Computed values

compound; case; functional; remark; result
amorphous In-Ga oxide (In:Ga = 2:1); "O atom (bonded to 2 In and 1 Ga; to 3 In and 1 Ga without the defect; 2.29 Å from the defect) at an O vacancy (charge +2; the missing O was bonded to 2 In and 1 Ga; nearest metals Ga at 2.0 Å, In at 2.2 Å, In at 2.6 Å, In at 3.0 Å and Ga at 3.4 Å)"; r2SCAN meta-GGA; "not checked against measurements; a learned potential made the glass; without the cell's charged background, about 0.2 eV higher per unit of positive charge; with the core hole its sign may differ"; "O 1s XPS binding energy shift (initial-state approximation) referenced to the mean of all O sites in the defect-free film -0.23 eV; initial-state contribution to the O 1s binding energy shift, referenced to the same atom with no defect present 0.12 eV"
a-In–Ga–Zn–O with cation ratio In:Ga:Zn = 1:1:4; "O atom (bonded to 2 In and 2 Zn; 2.29 Å from the defect) at an O vacancy with one H 3.6 Å away (charge -1; as H on metal; the missing O was bonded to 2 In and 2 Zn; the metals nearest to the vacant site are In at 1.8 Å, In at 2.1 Å, Zn at 2.3 Å, Zn at 2.4 Å and In at 3.5 Å)"; r2SCAN meta-GGA; "not checked against measurements; a learned potential made the glass; it may ionize in a larger cell; metals trap two of the electrons, and in HSE06 such forms are almost never as stable as charge +1; without the cell's charged background, about 0.2 eV higher per unit of positive charge; with the core hole its sign may differ"; "O 1s XPS binding energy shift (initial-state approximation) referenced to the mean of all O sites in the defect-free film -0.58 eV; initial-state contribution to the O 1s binding energy shift, referenced to the same atom with no defect present -0.24 eV"
amorphous Ga-Zn oxide (Ga:Zn = 2:1); "O atom (bonded to 3 Ga; 4.00 Å from the defect) at an O vacancy holding one H (charge +1; as H on metal; the missing O was bonded to 3 Ga; nearest metals Ga at 1.8 Å, Ga at 1.9 Å, Ga at 2.8 Å, Ga at 3.5 Å and Ga at 3.7 Å)"; r2SCAN meta-GGA; "not checked against measurements; a learned potential made the glass; includes a lasting rearrangement of the glass; without the cell's charged background, about 0.2 eV higher per unit of positive charge; with the core hole its sign may differ"; "O 1s XPS binding energy shift (initial-state approximation) referenced to the mean of all O sites in the defect-free film 0.46 eV; initial-state contribution to the O 1s binding energy shift, referenced to the same atom with no defect present -0.17 eV"
amorphous Ga-Zn oxide (Ga:Zn = 1:2); "O atom (bonded to 2 Ga and 2 Zn; 3.01 Å from the defect) at an O vacancy holding two H (charge +2; as one H on metal and a hydroxyl; the missing O was bonded to 4 Zn; nearest metals Zn at 1.8 Å, Zn at 1.9 Å, Zn at 2.1 Å, Zn at 2.4 Å and Zn at 3.4 Å)"; r2SCAN meta-GGA; "not checked against measurements; a learned potential made the glass; without the cell's charged background, about 0.2 eV higher per unit of positive charge; with the core hole its sign may differ"; "O 1s XPS binding energy shift (initial-state approximation) referenced to the mean of all O sites in the defect-free film 0.07 eV; initial-state contribution to the O 1s binding energy shift, referenced to the same atom with no defect present -0.13 eV"
amorphous oxide of Ga and Zn in the atomic ratio 5:1; "O atom (of a hydroxyl; neighbours Ga at 1.92 Å (which has 5 O), Ga at 1.95 Å (4 O); H at 0.989 Å; 0.99 Å from the defect) at interstitial H (charge +1; as a hydroxyl; nearest metals Ga at 2.4 Å, Ga at 2.4 Å, Ga at 2.4 Å, Ga at 2.5 Å and Ga at 2.9 Å)"; r2SCAN meta-GGA; "not checked against measurements; a learned potential made the glass; without the cell's charged background, about 0.2 eV higher per unit of positive charge; with the core hole its sign may differ"; "O 1s XPS binding energy shift (initial-state approximation) referenced to the mean of all O sites in the defect-free film 1.12 eV; initial-state contribution to the O 1s binding energy shift, referenced to the same atom with no defect present 1.37 eV"
a-In–Ga–Zn–O with cation ratio In:Ga:Zn = 2:3:1; "O atom (bonded to 2 In, 1 Ga and 1 Zn; 2.76 Å from the defect) at an O vacancy with one H 6.0 Å away (charge -1; as H on metal; the missing O was bonded to 1 In and 2 Ga; the metals nearest to the vacant site are In at 2.0 Å, Zn at 2.3 Å, Ga at 2.5 Å, Ga at 3.0 Å and In at 3.1 Å)"; r2SCAN meta-GGA; "not checked against measurements; a learned potential made the glass; it may ionize in a larger cell; metals trap two of the electrons, and in HSE06 such forms are almost never as stable as charge +1; without the cell's charged background, about 0.2 eV higher per unit of positive charge; with the core hole its sign may differ"; "O 1s XPS binding energy shift (initial-state approximation) referenced to the mean of all O sites in the defect-free film 0.26 eV; initial-state contribution to the O 1s binding energy shift, referenced to the same atom with no defect present 0.03 eV"
a-In–Ga–Zn–O with cation ratio In:Ga:Zn = 1:4:1; "O atom (neighbours Ga at 1.87 Å (which has 4 O), Ga at 1.87 Å (4 O), Ga at 1.88 Å (5 O); 3.82 Å from the defect) at an O vacancy holding one H (charge +1; as H on metal; the missing O was bonded to 1 In and 2 Ga; nearest metals Ga at 2.0 Å, In at 2.1 Å, Ga at 2.2 Å, Ga at 3.1 Å and In at 3.6 Å)"; r2SCAN meta-GGA; "not checked against measurements; a learned potential made the glass; without the cell's charged background, about 0.2 eV higher per unit of positive charge; with the core hole its sign may differ"; "O 1s XPS binding energy shift (initial-state approximation) referenced to the mean of all O sites in the defect-free film 0.30 eV; initial-state contribution to the O 1s binding energy shift, referenced to the same atom with no defect present 1.05 eV"
amorphous In-Ga oxide (In:Ga = 1:2); "O atom (bonded to 3 In and 1 Ga; 3.27 Å from the defect) at an O vacancy (charge +2; the missing O was bonded to 1 In and 2 Ga; nearest metals In at 2.4 Å, Ga at 2.5 Å, Ga at 2.6 Å, Ga at 2.8 Å and Ga at 3.2 Å)"; r2SCAN meta-GGA; "not checked against measurements; a learned potential made the glass; includes a lasting rearrangement of the glass; without the cell's charged background, about 0.2 eV higher per unit of positive charge; with the core hole its sign may differ"; "O 1s XPS binding energy shift (initial-state approximation) referenced to the mean of all O sites in the defect-free film -0.31 eV; initial-state contribution to the O 1s binding energy shift, referenced to the same atom with no defect present -0.09 eV"
amorphous oxide of Ga and Zn in the atomic ratio 1:5; "O atom (bonded to 1 Ga and 2 Zn; 3.04 Å from the defect) at an O vacancy (charge +2; the missing O was bonded to 1 Ga and 3 Zn; nearest metals Zn at 2.3 Å, Zn at 2.4 Å, Zn at 2.5 Å, Ga at 3.1 Å and Zn at 3.4 Å)"; r2SCAN meta-GGA; "not checked against measurements; a learned potential made the glass; includes a lasting rearrangement of the glass; without the cell's charged background, about 0.2 eV higher per unit of positive charge; with the core hole its sign may differ"; "O 1s XPS binding energy shift (initial-state approximation) referenced to the mean of all O sites in the defect-free film -0.05 eV; initial-state contribution to the O 1s binding energy shift, referenced to the same atom with no defect present 0.24 eV"
amorphous oxide of In and Zn in the atomic ratio 5:1; O atom (neighbours Zn at 2.09 Å (which has 4 O), In at 2.11 Å (5 O), Zn at 2.15 Å (5 O), In at 2.17 Å (6 O)), pristine, quenched model 3; r2SCAN meta-GGA; "not checked against measurements; a learned potential made the glass"; O 1s XPS binding energy shift (initial-state approximation) referenced to the mean of all O sites in the defect-free film -0.17 eV
a-In–Ga–Zn–O with cation ratio In:Ga:Zn = 1:1:2; "O atom (bonded to 1 Ga and 2 Zn; 3.30 Å from the defect) at interstitial H (charge -1; as H on metal; nearest metals Ga at 1.7 Å, Zn at 2.2 Å, In at 2.2 Å, Zn at 2.8 Å and In at 3.1 Å)"; r2SCAN meta-GGA; "not checked against measurements; a learned potential made the glass; usually not the lowest form at this charge; without the cell's charged background, about 0.2 eV higher per unit of positive charge; with the core hole its sign may differ"; "O 1s XPS binding energy shift (initial-state approximation) referenced to the mean of all O sites in the defect-free film -0.25 eV; initial-state contribution to the O 1s binding energy shift, referenced to the same atom with no defect present -0.01 eV"
amorphous Ga2O3; "O atom (bonded to 3 Ga; 3.21 Å from the defect) at interstitial H (charge -1; as a hydroxyl; nearest metals Ga at 2.3 Å, Ga at 2.5 Å, Ga at 2.7 Å, Ga at 2.8 Å and Ga at 3.0 Å)"; r2SCAN meta-GGA; "not checked against measurements; a learned potential made the glass; metals trap two of the electrons; includes a lasting rearrangement of the glass; without the cell's charged background, about 0.2 eV higher per unit of positive charge; with the core hole its sign may differ"; "O 1s XPS binding energy shift (initial-state approximation) referenced to the mean of all O sites in the defect-free film -0.31 eV; initial-state contribution to the O 1s binding energy shift, referenced to the same atom with no defect present -0.30 eV"
amorphous In-Ga oxide (In:Ga = 1:1); "O atom (bonded to 3 In and 1 Ga; 3.83 Å from the defect) at interstitial H (charge -1; as a hydroxyl; nearest metals Ga at 2.6 Å, In at 2.7 Å, In at 2.9 Å, In at 2.9 Å and Ga at 2.9 Å)"; r2SCAN meta-GGA; "not checked against measurements; a learned potential made the glass; metals trap two of the electrons, and in HSE06 such forms are almost never as stable as charge +1; without the cell's charged background, about 0.2 eV higher per unit of positive charge; with the core hole its sign may differ"; "O 1s XPS binding energy shift (initial-state approximation) referenced to the mean of all O sites in the defect-free film 0.36 eV; initial-state contribution to the O 1s binding energy shift, referenced to the same atom with no defect present 0.01 eV"
a-In–Ga–Zn–O with cation ratio In:Ga:Zn = 5:1:6; "O atom (bonded to 1 In and 3 Zn; 3.21 Å from the defect) at an O vacancy holding one H (charge -1; as H on metal; the missing O was bonded to 1 In and 2 Zn; nearest metals Zn at 1.9 Å, Zn at 2.0 Å, In at 2.4 Å, In at 2.7 Å and Zn at 2.8 Å)"; r2SCAN meta-GGA; "not checked against measurements; a learned potential made the glass; metals trap two of the electrons, and in HSE06 such forms are almost never as stable as charge +1; without the cell's charged background, about 0.2 eV higher per unit of positive charge; with the core hole its sign may differ"; "O 1s XPS binding energy shift (initial-state approximation) referenced to the mean of all O sites in the defect-free film -0.09 eV; initial-state contribution to the O 1s binding energy shift, referenced to the same atom with no defect present 0.13 eV"
a-In–Ga–Zn–O with cation ratio In:Ga:Zn = 2:1:3; "O atom (bonded to 2 In and 2 Zn; 3.10 Å from the defect) at interstitial H (charge -1; as a hydroxyl; nearest metals Zn at 2.3 Å, Zn at 2.4 Å, Zn at 2.5 Å, Zn at 2.6 Å and In at 2.8 Å)"; r2SCAN meta-GGA; "not checked against measurements; a learned potential made the glass; metals trap two of the electrons, and in HSE06 such forms are almost never as stable as charge +1; includes a lasting rearrangement of the glass; without the cell's charged background, about 0.2 eV higher per unit of positive charge; with the core hole its sign may differ"; "O 1s XPS binding energy shift (initial-state approximation) referenced to the mean of all O sites in the defect-free film -0.14 eV; initial-state contribution to the O 1s binding energy shift, referenced to the same atom with no defect present -0.24 eV"
a-In–Ga–Zn–O with cation ratio In:Ga:Zn = 5:1:3; "O atom (bonded to 1 In and 2 Ga; 3.13 Å from the defect) at interstitial H (charge +1; as a hydroxyl; nearest metals In at 2.5 Å, Ga at 2.5 Å, Zn at 2.9 Å, In at 2.9 Å and In at 3.1 Å)"; r2SCAN meta-GGA; "not checked against measurements; a learned potential made the glass; includes a lasting rearrangement of the glass; without the cell's charged background, about 0.2 eV higher per unit of positive charge; with the core hole its sign may differ"; "O 1s XPS binding energy shift (initial-state approximation) referenced to the mean of all O sites in the defect-free film 0.62 eV; initial-state contribution to the O 1s binding energy shift, referenced to the same atom with no defect present 0.03 eV"
amorphous oxide of In and Zn in the atomic ratio 1:5; "O atom (bonded to 1 In and 3 Zn; 3.09 Å from the defect) at interstitial H (charge -1; as H on metal; nearest metals Zn at 1.6 Å, Zn at 1.9 Å, Zn at 2.1 Å, Zn at 3.0 Å and Zn at 3.1 Å)"; r2SCAN meta-GGA; "not checked against measurements; a learned potential made the glass; usually not the lowest form at this charge; without the cell's charged background, about 0.2 eV higher per unit of positive charge; with the core hole its sign may differ"; "O 1s XPS binding energy shift (initial-state approximation) referenced to the mean of all O sites in the defect-free film 0.22 eV; initial-state contribution to the O 1s binding energy shift, referenced to the same atom with no defect present 0.09 eV"
amorphous InGaZnO4; "O atom (bonded to 1 In, 1 Ga and 1 Zn; 3.02 Å from the defect) at interstitial H (charge -1; as H on metal; nearest metals In at 1.8 Å, In at 2.2 Å, Zn at 2.4 Å, Ga at 3.1 Å and Ga at 3.3 Å)"; r2SCAN meta-GGA; "not checked against measurements; a learned potential made the glass; usually not the lowest form at this charge; includes a lasting rearrangement of the glass; without the cell's charged background, about 0.2 eV higher per unit of positive charge; with the core hole its sign may differ"; "O 1s XPS binding energy shift (initial-state approximation) referenced to the mean of all O sites in the defect-free film -0.17 eV; initial-state contribution to the O 1s binding energy shift, referenced to the same atom with no defect present -0.16 eV"
amorphous oxide of In and Ga in the atomic ratio 3:1; O atom (neighbours In at 2.03 Å (which has 6 O), In at 2.09 Å (5 O), In at 2.16 Å (6 O)), pristine, quenched model 7; r2SCAN meta-GGA; "not checked against measurements; a learned potential made the glass"; O 1s XPS binding energy shift (initial-state approximation) referenced to the mean of all O sites in the defect-free film 0.02 eV
amorphous In-Ga-Zn oxide (In:Ga:Zn = 10:1:1); "O atom (bonded to 2 In and 1 Zn; 3.14 Å from the defect) at an O vacancy holding two H (charge 0; as two H on metals; the missing O was bonded to 3 In and 1 Ga; nearest metals Ga at 1.8 Å, In at 2.3 Å, In at 2.4 Å, In at 2.5 Å and In at 3.6 Å)"; r2SCAN meta-GGA; "not checked against measurements; a learned potential made the glass; includes a lasting rearrangement of the glass; with the core hole its sign may differ"; "O 1s XPS binding energy shift (initial-state approximation) referenced to the mean of all O sites in the defect-free film -0.39 eV; initial-state contribution to the O 1s binding energy shift, referenced to the same atom with no defect present -0.26 eV"
amorphous oxide of In and Zn in the atomic ratio 2:1; "O atom (bonded to 2 In and 1 Zn; 2.89 Å from the defect) at an O vacancy holding one H (charge +1; as H on metal; the missing O was bonded to 4 In; nearest metals In at 1.9 Å, In at 2.4 Å, In at 2.4 Å, In at 2.8 Å and Zn at 3.5 Å)"; r2SCAN meta-GGA; "not checked against measurements; a learned potential made the glass; without the cell's charged background, about 0.2 eV higher per unit of positive charge; with the core hole its sign may differ"; "O 1s XPS binding energy shift (initial-state approximation) referenced to the mean of all O sites in the defect-free film -0.18 eV; initial-state contribution to the O 1s binding energy shift, referenced to the same atom with no defect present 0.00 eV"
amorphous In-Zn oxide (In:Zn = 1:1); "O atom (bonded to 2 In and 2 Zn; 3.84 Å from the defect) at interstitial H (charge +1; as a hydroxyl; nearest metals Zn at 2.3 Å, Zn at 2.3 Å, Zn at 2.6 Å, In at 2.6 Å and In at 2.8 Å)"; r2SCAN meta-GGA; "not checked against measurements; a learned potential made the glass; without the cell's charged background, about 0.2 eV higher per unit of positive charge; with the core hole its sign may differ"; "O 1s XPS binding energy shift (initial-state approximation) referenced to the mean of all O sites in the defect-free film -0.12 eV; initial-state contribution to the O 1s binding energy shift, referenced to the same atom with no defect present -0.03 eV"
amorphous In2O3; "O atom (bonded to 4 In; 3.04 Å from the defect) (the lower in shift of 2 such) at an O vacancy holding one H (charge +1; as H on metal; the missing O was bonded to 4 In; nearest metals In at 2.0 Å, In at 2.4 Å, In at 2.5 Å, In at 2.6 Å and In at 3.4 Å)"; r2SCAN meta-GGA; "not checked against measurements; a learned potential made the glass; without the cell's charged background, about 0.2 eV higher per unit of positive charge; with the core hole its sign may differ"; "O 1s XPS binding energy shift (initial-state approximation) referenced to the mean of all O sites in the defect-free film 0.08 eV; initial-state contribution to the O 1s binding energy shift, referenced to the same atom with no defect present 0.16 eV"
a-In–Ga–Zn–O with cation ratio In:Ga:Zn = 3:2:1; "O atom (bonded to 2 In and 1 Zn; 2.95 Å from the defect) at an O vacancy holding one H (charge -1; as H on metal; the missing O was bonded to 3 In; nearest metals In at 1.9 Å, In at 2.0 Å, In at 2.4 Å, In at 3.0 Å and Ga at 3.5 Å)"; r2SCAN meta-GGA; "not checked against measurements; a learned potential made the glass; metals trap two of the electrons, and in HSE06 such forms are almost never as stable as charge +1; without the cell's charged background, about 0.2 eV higher per unit of positive charge; with the core hole its sign may differ"; "O 1s XPS binding energy shift (initial-state approximation) referenced to the mean of all O sites in the defect-free film -0.08 eV; initial-state contribution to the O 1s binding energy shift, referenced to the same atom with no defect present 0.14 eV"